HISS gives HgIn4Se3 in Pmn2_1, #31 (remark: doubtful) a computed band gap Eg of 0.2 eV.
HSE06 predicts that a (100) film of Ir8Fe3 (parent-cubic {510} orientation, with a thickness of about 8 Å) has a computed band gap Eg of 0.0 eV.
HSE06 gives an AlCu2Ni(100) slab in I4/mmm, #139 (slab thickness = 3.5 Å) a computed band gap Eg of 0.0 eV.
SCAN0 predicts that In4PAsBi2 in Amm2, #38 (remark: doubtful: the run may have ended in a false, metastable or unconverged electronic or spin state) has a computed band gap Eg of 0.6 eV.
sX-LDA gives an AlBN2(11-20) slab in R3m, #160 (slab thickness = 5.7 Å) a computed band gap Eg of 3.5 eV.
LC-ωPBE predicts that Cu2AgAsS4 in Fmm2, #42 has a computed band gap Eg of 6.1 eV.
HSE06 predicts that an InAg3Ba(100) slab in I4mm, #107 (slab thickness = 10.0 Å) has a computed band gap Eg of 0.0 eV.
HSE06 gives a (010) film of SnRuSe (film thickness ~9 Å, plane indexed on the ordered lattice, Te replacing the outermost Se atoms) a computed band gap Eg of 0.0 eV.